{"formula": "alpha-cristobalite SiO2", "sg": "P41212", "case": "neutral Si vacancy, 24-atom cell, Si-rich", "xc": "DFT (LDA)", "defect formation enthalpy ΔH_f [eV]": 15.63}
{"formula": "MoReS3Se", "sg": "P3m1", "case": "neutral Va_Re center, 24 atoms per supercell, pure elements as reference", "xc": "SevenNet-l3i5 (machine-learned potential)", "remark": "doubtful: it includes the strain energy of another functional's geometry", "defect formation enthalpy ΔH_f [eV]": 1.21}
{"formula": "Nb2CO", "sg": "P-6m2", "case": "neutral B interstitial, 36-atom cell, from the pure elements", "xc": "DFT (PBE)", "defect formation enthalpy ΔH_f [eV]": 1.20}
{"formula": "W4Se5Te3", "sg": "Pm", "case": "neutral W-on-Te antisite (site 2 of 3), 24-atom cell, from the pure elements", "xc": "PET-MAD-S 1.6 (machine-learned potential)", "remark": "doubtful: it includes the strain energy of another functional's geometry", "defect formation enthalpy ΔH_f [eV]": 4.25}